Calculated properties

Calculations on monoclinic Ba8RhCuAu2 (P2/m) with r²SCAN yield a gold electric field gradient (Vzz) of 6.78 ×10²¹ V/m², an Au quadrupolar asymmetry parameter ηQ of 0.40, an Au quadrupolar coupling magnitude of 89.7 MHz and a highest-frequency Au NQR line of 46.0 MHz.
With r²SCAN, we obtain for hexagonal ZrIr3B2 (P6/mmm) an iridium electric field gradient (Vzz) of 11.0 ×10²¹ V/m² and an Ir quadrupolar asymmetry parameter ηQ of 0.48.
Calculations on monoclinic PtCrTe4 (P2/m) with r2SCAN+rVV10 yield a platinum electric field gradient (Vzz) of -6.30 ×10²¹ V/m² and a Pt quadrupolar asymmetry parameter ηQ of 0.55.
With r²SCAN, we obtain for cubic Pt6AgSb (Fm-3m) a platinum electric field gradient (Vzz) of 20.2 ×10²¹ V/m² and a Pt quadrupolar asymmetry parameter ηQ of 0.01.